## 4H-carborundum, N at the C position, 4H polytype, charge +1, C3v symmetry, atom: the defect's N, with 4 Si as neighbours
r2SCAN results
highest single-atom vibrational wavenumber with all other atoms frozen: 600 1/cm
Einstein wavenumber along the intermediate principal axis (all other atoms fixed): 598 1/cm
ν̃_E (softest axis, all other atoms fixed): 596 1/cm